Calculated properties

As2 Cu1 Te2 [R-3m, no. 166]; rev-vdW-DF2; density: 6.92 g cm⁻³; energy relative to competing phases: 42 meV per atom; DOS at the Fermi level: 0.52 per eV per atom
Zr6AsS4 [C2/m]; r²SCAN; density: 5.87 g cm⁻³; energy relative to competing phases: 232 meV per atom; E_coh: 5.85 eV atom⁻¹; DOS at the Fermi level: 0.56 per eV per atom
Rh2O3(II)-type Fe2O3; r2SCAN+U; density: 5.38 g cm⁻³; energy relative to competing phases: 58 meV per atom [experiment: Fe2O3 (hematite, R-3c): density = 5.26 g/cm³ (from specific gravity)]
HgPo [Pnnm]; r2SCAN+rVV10; density: 9.58 g cm⁻³; energy relative to competing phases: 15 meV per atom; E_coh: 1.63 eV atom⁻¹; DOS at the Fermi level: 0.02 per eV per atom [experiment: HgPo (halite type, Fm-3m): density = 11.1 g/cm³]
Ba1 Cu1 O6 Si2 [I4/mmm, no. 139]; r2SCAN+U; density: 4.22 g cm⁻³; energy relative to competing phases: 7 meV per atom
Ir1 Ru1 Si1 [Pnma, no. 62]; HSE; density: 13.66 g cm⁻³; energy relative to competing phases: 8 meV per atom
O4 Rh1 V1 [P2/c, no. 13]; SCAN; density: 6.14 g cm⁻³; DOS at the Fermi level: 0.05 per eV per atom
TiNbMo2N2 [P4mm]; r²SCAN; density: 8.24 g cm⁻³; energy relative to competing phases: 60 meV per atom; DOS at the Fermi level: 0.33 per eV per atom
La3Ni4P4 [Immm]; r²SCAN; density: 6.77 g cm⁻³; energy relative to competing phases: 35 meV per atom; E_coh: 5.16 eV atom⁻¹; DOS at the Fermi level: 0.44 per eV per atom
Ca2 O9 Pb1 Zr3 [Pnma, no. 62]; r²SCAN; density: 5.85 g cm⁻³; E_coh: 6.59 eV atom⁻¹
CsCl-type CaPd [Pm-3m, no. 221]; r²SCAN; density: 5.66 g cm⁻³; energy relative to competing phases: 10 meV per atom; E_coh: 3.76 eV atom⁻¹; DOS at the Fermi level: 0.32 per eV per atom
Mn1 N2 Sn1 [Pna21, no. 33]; r2SCAN+rVV10; density: 6.02 g cm⁻³; energy relative to competing phases: 114 meV per atom; E_coh: 4.36 eV atom⁻¹
Cu1 Hf1 S3 Tl1 [Pnma, no. 62]; r²SCAN; density: 6.98 g cm⁻³; energy relative to competing phases: 37 meV per atom; E_coh: 4.67 eV atom⁻¹
Al1 O4 Re1 [Cmmm, no. 65]; r²SCAN; density: 7.84 g cm⁻³; energy relative to competing phases: 24 meV per atom; E_coh: 6.10 eV atom⁻¹; DOS at the Fermi level: 0.19 per eV per atom
InTi3N2 [P63/mmc]; r²SCAN; density: 6.25 g cm⁻³; energy relative to competing phases: 19 meV per atom; E_coh: 5.78 eV atom⁻¹; DOS at the Fermi level: 0.54 per eV per atom
Ca1 Mg2 [Fd-3m, no. 227]; r²SCAN; density: 1.74 g cm⁻³; energy relative to competing phases: -51 meV per atom; E_coh: 1.97 eV atom⁻¹; DOS at the Fermi level: 0.59 per eV per atom
O11 V2 W2 [Cmm2, no. 35]; r2SCAN+U; density: 5.44 g cm⁻³; energy relative to competing phases: 35 meV per atom
BNSO5F2 [P1]; rev-vdW-DF2; density: 2.27 g cm⁻³; energy relative to competing phases: 5 meV per atom
Ge2 La1 Ni1 Si1 [I4mm, no. 107]; r²SCAN; density: 6.79 g cm⁻³; E_coh: 4.84 eV atom⁻¹; DOS at the Fermi level: 0.221 per eV per atom
As1 Ca2 Na1 S4 Y2 [C2/m, no. 12]; r2SCAN+rVV10; density: 3.50 g cm⁻³; energy relative to competing phases: 36 meV per atom; E_coh: 5.15 eV atom⁻¹
Pb1 Rh3 Sn2 [P-62m, no. 189]; r²SCAN; density: 10.47 g cm⁻³; E_coh: 4.68 eV atom⁻¹; DOS at the Fermi level: 0.257 per eV per atom
Ba1 Bi2 [P21/c, no. 14], nonmagnetic calculation; r2SCAN+rVV10; density: 7.63 g cm⁻³; E_coh: 3.13 eV atom⁻¹
In2 Mg1 N4 Sn1 [Pmn21, no. 31]; r²SCAN; density: 6.03 g cm⁻³; energy relative to competing phases: 2 meV per atom; E_coh: 3.91 eV atom⁻¹
Co3 Fe1 Ni2 [P-62m, no. 189]; r²SCAN; density: 9.00 g cm⁻³; energy relative to competing phases: 77 meV per atom; E_coh: 4.68 eV atom⁻¹; DOS at the Fermi level: 0.79 per eV per atom